First-principles data

[DFT-r2SCAN] orthorhombic In2Sr3Ge (Cmcm, No. 63): bulk modulus K = 33 GPa
[DFT-r2SCAN] cubic InZnTi6 (Pm-3, No. 200): bulk modulus K = 108 GPa
[DFT-r2SCAN] tetragonal SrS3 (strontium trisulfide) (P-421m, No. 113): bulk modulus K = 43 GPa
[DFT-r2SCAN] Zn(C3H2O2N3)(HCO2) (Pca21): bulk modulus K = 14 GPa
[DFT-r2SCAN] β-molybdenum digermanide: bulk modulus K = 177 GPa
[DFT-r2SCAN] orthorhombic Sc7SiS5 (Cmcm, No. 63): bulk modulus K = 100 GPa
[DFT-r2SCAN] monoclinic MoLu2O6 (C2/c, No. 15): bulk modulus K = 138 GPa
[DFT-r2SCAN] cubic FeTi (Pm-3m, No. 221): bulk modulus K = 207 GPa